## monoclinic As4CrV3Zr4 (space group Pm)
DFT-PBEsol results
density: 7.54 g/cm³
energy above competing phases: 33 meV/atom
states at Fermi level: 0.58 per eV per atom

## tetragonal Ir2Ni2S5 (space group I-4)
r²SCAN+rVV10 results
density: 7.62 g/cm³
energy above competing phases: 1 meV/atom
cohesive energy: 5.00 eV/atom
states at Fermi level: 0.45 per eV per atom

## orthorhombic O7TcY3 (space group C2221)
DFT-r2SCAN results
density: 5.48 g/cm³
energy above competing phases: 12 meV/atom
cohesive energy: 6.69 eV/atom

## SiTeO5 (space group P21)
r²SCAN+rVV10 results
density: 4.35 g/cm³
energy above competing phases: 26 meV/atom
cohesive energy: 4.94 eV/atom